Calculated properties

According to ωB97M-V/SMD//B3LYP-D4, the aqueous GeH3-SnH3 + HF reaction (Ge–Sn cleavage, GeSn cluster model) (explicit solvation by 3 extra waters, 1 molar etchant, direct channel, not via an adduct) (remark: this method missed its lab check; the change with temperature is unreliable) has a Gibbs free energy of activation ΔG‡ at 80 °C for the greatest climb from the reactants or any previously reached minimum of 152.1 kJ/mol and a log10 of the per-bond transition state theory rate in s⁻¹ at 80 °C in 1 M etchant of -9.6.
At the one-shot HSE06 on r2SCAN+rVV10 orbitals and geometries level, a substrate-free film with 6 layers of cations cut parallel to (001) from a theta-phase Al2O3 crystal (C2/m) (2×1 slab with H2O adsorbed on both sides, 1 per 34 Å² on each, indexed to a 11.8 × 2.9 × 5.6 Å cell) (remark: not checked against measurements; sensitive to the arrangement of H; the k-mesh can miss a band edge) shows an energy from the valence band maximum to the vacuum level (average of both surfaces) of 7.39 eV, a depth of the conduction band minimum below the vacuum level, averaged over both faces of 1.94 eV and a calculated band gap (counting any surface states) of 5.46 eV.
According to r2SCAN-D4//ωB97X-D3(BJ), the gas-phase ligand-exchange reaction YCl3 + Si2H6 → YHCl2 + SiH3SiH2Cl (remark: not checked against measurements) has an enthalpy change of the reaction at 298 K of 151.6 kJ/mol.
According to transition-state theory on rev-vdW-DF2//r2SCAN+rVV10, the reaction O-H* + HfCp2Cl2 → O-Hf(C5H5)2Cl* + HCl (HfCp2Cl2 = dichlorobis(cyclopentadienyl)hafnium) on TiN(111) surface with a full O monolayer at bulk-continuation N sites, one in three O present as O-H (supercell area 0.93 nm², p_gas = 10 Pa) (remark: not checked against measurements) has a −kB d ln k_des/d(1/T) of the gaseous product at 250 °C of 0.34 eV and a log10 k_des (k_des in s⁻¹) for the gaseous product at 250 °C of 11.7.
According to HSE06, amorphous In-Hf-Zn oxide (In:Hf:Zn = 3:1:2) (remark: a learned potential made the glass; not checked against measurements) has a conduction band minimum (CBM) composition, In part of 31 %, a conduction band minimum (CBM) composition, Hf part of 2 %, a conduction band minimum (CBM) composition, Zn part of 13 % and a conduction band minimum (CBM) composition, O part of 53 %.
According to ωB97M-V//PBE0-D3(BJ), the gas-phase reaction Ni(dmamp)2 + HF → NiF(dmamp) + Hdmamp (dmamp: 1-dimethylamino-2-methyl-2-propoxo) (remark: not checked against measurements; a ground state's spin is unsure) has a reaction enthalpy ΔHr at T = 298 K of 52.9 kJ/mol, a reaction Gibbs free energy at 298 K and 1 bar of 21 kJ/mol, a reaction Gibbs free energy at 500 K and 1 bar of 1 kJ/mol and a reaction Gibbs free energy at 700 K and 1 bar of -19 kJ/mol.
At the ωB97M-V//ωB97X-D3(BJ) level, the gas-phase dissociation NbCl4(NHMe) → NbCl4 + NHMe (remark: not checked against measurements) shows a bond dissociation energy (BDE) at 0 K of 2.51 eV.
At the PW6B95-D3(BJ)//ωB97X-D3(BJ) level, vapor-phase SiH2 insertion into a bond of AlF3 producing Al(SiH2F)F2 shows an enthalpy change of the reaction at 298 K of -183.9 kJ/mol.
According to LDA on rescaled PBEsol geometries, the (553) surface of nickel disilicide (fluorite structure, unreconstructed, terrace ending in a whole Si-Ni-Si layer, vicinal to (111), second lowest-energy edge termination in PBEsol at midway chemical potentials, whose least coordinated atom is Ni with 4 neighbours, with 1 fewer Si atom per period than the crystal and its terraces would have) (remark: not checked against measurements) has a surface formation energy (chemical potentials midway between the pure elements' limits) of 1.52 J m⁻².
According to optB88-vdW//r2SCAN+rVV10, HfCl4 adsorbed on a full inhibitor layer of acetic acid (bound by AcOH + OH* → C2H3O2* + H2O; 6.7 per nm²) on amorphous HfO2 with 6.7 OH per nm² (1.19 nm² cell) (remark: not checked against measurements; one patch of a glass that a learned potential made) has an E_ads of the molecule (negative = bound) of -1.55 eV.
At the rev-vdW-DF2 level, the bond scission of adsorbed CCCHCHCHO that gives CHCHCHCC* and O* on copper (111) shows a r(C···O) of the scissile bond in the transition structure of 2.03 Å, a magnitude of the TS imaginary frequency with the slab atoms held fixed of 366 1/cm, a net charge on the adsorbate at the saddle point (Bader partitioning) of -1.46 e and a zero-point energy correction to the forward activation energy of -0.07 eV.
According to a collision-limit estimate on PBE0-D3(BJ), the gas-phase reaction SiCl2(NCMe) → SiCl2 + MeCN (NCMe: acetonitrile) (remark: not checked against measurements) has a log₁₀ of the upper-bound high-pressure-limit rate coefficient in s⁻¹ at 200 °C of 11.6 and a log₁₀ of the upper-bound high-pressure-limit rate coefficient in s⁻¹ at 300 °C of 12.6.
At the r2SCAN+rVV10 level, one Cu atom on free-standing pristine monolayer 1H-MoS2, at 2% biaxial tension (where it lands, in a periodic sheet of 81 atoms) (remark: the spin state depends on the k-mesh) shows a top filled electronic level, measured from the vacuum level on the side where the atom sits of -4.58 eV and an E_LUMO − E_vac (atom side) of -4.48 eV.
At the HISS level, a Si dangling bond (three C back bonds) near the interface of SiO2 with the polar faces of 4H-SiC (0.8 Å into the 4H-SiC from interface 1, the Si face, (0001), of 4H-SiC against SiO2, total charge 0, reaction: Si• + HF → Si-F + H) (remark: one path at one site in one model; the released atom ends up bonded, not free; more than one step, with one saddle converged; not checked against measurements) shows an energy at the top of the minimum-energy path relative to the unreacted neutral dangling bond and isolated HF of 1.09 eV.
At the DD-RSH-CAM level, substitutional Be in cubic diamond (carbon) shows a nearest-neighbour distance dNN of Be (neighbour: C), charge -2 of 1.64 Å and an off-center displacement of Be (charge state -2) of 0.00 Å.
According to B2GP-PLYP-D3(BJ)//ωB97X-D3(BJ), the gas-phase ion-pair formation e⁻ + BMe2(OH2) → BMe2⁻ + H2O⁺ + e⁻ (remark: not checked against measurements) has a minimum energy thermochemically required for the reaction at 0 K of 12.66 eV.
According to ωB97X-D3(BJ), gaseous ZnCl(NMe2)⁺ (doublet, cation of: chloro(dimethylamido)zinc) has a zero-point vibrational energy (ZPVE) of 2.232 eV.
According to r2SCAN, W on In's site with added H near the interface of amorphous Al2O3 on amorphous In3GaZn2O8 (0.3 Å into the amorphous In3GaZn2O8 from interface 1) (remark: one site in one model; this method missed its lab check) has a r(O-H) at charge +4 of 0.967 Å, an O-H stretch harmonic vibrational frequency in the +4 charge state of 3690 1/cm, an anharmonic oxygen-hydrogen stretching wavenumber, charge +4 of 3494 1/cm, a harmonic O-D stretching-mode wavenumber in the +4 charge state of 2686 1/cm and an anharmonic O-D stretching frequency, charge state +4 of 2582 1/cm.
According to ωB97M-V/SMD//B3LYP-D4, the first transition state of Si-O bond breaking in the aqueous etching of SiO2 by HF (modeled with the SiF3-OSi(OH)F2 cluster) (3 further explicit waters, etchant at 1 mol/L, associative path; at this point: Si-F forms and H transfer) has a Wiberg bond index of the Si–O bond to the leaving group of 0.73, an IAO charge on the central Si atom of 2.12 e, a charge of the departing O atom in the intrinsic atomic orbital basis of -1.02 e and a Wiberg bond index (WBI) for the incipient Si–F bond of 0.14.
At the rev-vdW-DF2 level, CH3CH2CH2CH2(ads) → CH3CH2CH2CH(ads) + H(ads) on Si-terminated NbSi2(10-12) (remark: not checked against measurements) shows a ΔE of reaction with adsorbates at infinite separation of 0.08 eV.
At the r2SCAN level, O migration by the interstitial mechanism in V [Im-3m] (at the highest saddle for diffusion in three dimensions, O next to 4 V) (remark: run without spin, though r2SCAN would give the crystal moments) shows a vibrational quantum of O for the lower of two modes orthogonal to the reaction coordinate (rigid host) of 67 meV and a vibrational quantum of O for the higher of two modes orthogonal to the reaction coordinate (rigid host) of 67 meV.
At the ωB97M-V//r2SCAN+rVV10 level, the reaction O-H* + SiMe3(NC4H8) → O-SiMe3* + pyrrolidine (first ligand exchange) on SiO2(101) surface (α-cristobalite) bearing 4.9 OH/nm² as single silanols (1.63 nm² slab cell) (remark: not checked against measurements; the by-product is still bonded) shows an energy of reaction from isolated reactants to adsorbed products, before any product desorbs of -0.64 eV.
At the PBE0-D3(BJ)//ωB97X-D3(BJ) level, gaseous YHEt2 (name: diethylhydridoyttrium) (remark: not checked against measurements) shows a vertical ionization potential of 7.85 eV, an adiabatic IE with rearrangement upon ionization of 7.18 eV, an adiabatic electron affinity (AEA) for forming the rearranged anion of 0.55 eV and a vertical photodetachment energy of the anion in its rearranged form of 0.88 eV.
According to rev-vdW-DF2, the elementary step CH3O* + * → CH3* + O* on tetragonal WSi2(112) with Si termination (remark: this method missed its lab check; the surface itself rearranges) has an ETS − EIS, with the adsorbed reactant as initial state of 2.00 eV.
At the LAK on r2SCAN geometries level, an In atom (bonded to 6 O; 3.66 Å from the defect) at an O vacancy (charge +2; the missing O was bonded to 1 In and 3 Zn; nearest metals Zn at 2.0 Å, Zn at 2.2 Å, In at 2.4 Å, Zn at 2.7 Å and Zn at 3.3 Å) in amorphous In-Zn oxide (In:Zn = 1:2) (remark: such values missed their lab check, which had only other elements; a learned potential made the glass; includes a lasting rearrangement of the glass) shows a ¹¹⁵In NQCC (C_Q) of 143 MHz.
According to r2SCAN, a free-standing 1.17 nm thick (001) film of TaAs [I41md] (8 atomic layers, unlike faces with the top one Ta-terminated) (remark: magnetic here, unlike the bulk, perhaps spuriously) has a relaxed d_1,2 (top layer = 1) of 0.746 Å, a relaxed d_2,3 (top layer = 1) of 1.995 Å and a relaxed d_3,4 (top layer = 1) of 0.986 Å.
According to transition-state theory on HSE06-D3(BJ)//r2SCAN+rVV10, the reaction O-H* + MoOF4 → O-MoOF3* + HF on hydroxylated (-111) surface of monoclinic ZrO2, with 4.5 bridging OH groups per nm² (supercell area 1.33 nm², p_gas = 10 Pa) (remark: r2SCAN+rVV10 missed its lab check on sticking probabilities; a lower path may exist; includes a rearrangement of the surface; other bonds change too) has a log10 of the net rate per site in s⁻¹ at 150 °C, ignoring competing reactions of 3.9, a log10 of the net rate per site in s⁻¹ at 250 °C, ignoring competing reactions of 4.2, a log10 of the net rate per site in s⁻¹ at 350 °C, ignoring competing reactions of 4.2 and a log10 of the net rate per site in s⁻¹ at 450 °C, ignoring competing reactions of 4.2.
According to PBEsol on r2SCAN+rVV10 geometries, SrTiO3 (perovskite, 4 f.u. cell, 1 Zr in place of Ti) (coherent epitaxial (001) film on SrVO3 substrate, space group P4, axes apc ≤ bpc) (remark: not checked against measurements; for one orientation of the dopants) has a ⟨Z*aa⟩ of Sr of 2.46 e, a mean Born charge of strontium in the b direction of 2.46 e, a ⟨Z*cc⟩ of Sr of 2.68 e, a ⟨Z*aa⟩ of Zr of 6.52 e, a mean Born charge of zirconium in the b direction of 6.52 e and a ⟨Z*cc⟩ of Zr of 6.08 e.
According to RPBE//rev-vdW-DF2, the reaction TaF4* → TaF3* + F* on Si-terminated TaSi2(10-12) (remark: the barrier may be far too high, as the path may not begin at the reactant's lowest pose) has an ETS − EIS, with the adsorbed reactant as initial state of 0.94 eV.
At the r2SCAN level, the fcc-Ir(111)/bcc-Mo(110) (2 ML)/fcc-Ir(111) junction (stacking sequence from the bottom, 15:14:15 surface-cell match, coherency strain at most 1.4%, relative azimuthal rotation of close-packed rows between neighbours 11° then 11°, untwinned leads of identical orientation) (remark: an idealized interface; a layer is distorted or partly rebuilt; a lower structure may exist) shows an interlayer distance between Mo and the upper Ir of 2.17 Å and a separation of the closest Mo–Ir atom pair across the boundary between the Mo and the upper Ir of 2.63 Å.
At the PBEsol on r2SCAN geometries level, slip by 1/3[-12-10] on the (10-10) plane in aluminium nitride [No. 186] (interlayer gap 1.78 Å at the cut, equibiaxial compressive strain of 2% within the slip plane) (remark: not checked against measurements) shows an unstable stacking fault energy γ_usf with relaxation only normal to the slip plane of 2161 mJ/m².
According to r2SCAN+rVV10, wurtzite GaN with Ca on 8.33% of the cation sites and Si on 8.33% of the cation sites (stress-free, one quasi-random Ga40Ca4Si4N48 cell) has a mean in-plane Born effective charge of Ga (plane normal to c) of 2.65 e, a mean Z*∥(Ga), parallel to c of 2.78 e, a mean in-plane Born effective charge of Ca (plane normal to c) of 2.16 e, a mean Z*∥(Ca), parallel to c of 2.27 e, a mean in-plane Born effective charge of Si (plane normal to c) of 3.19 e and a mean Z*∥(Si), parallel to c of 3.26 e.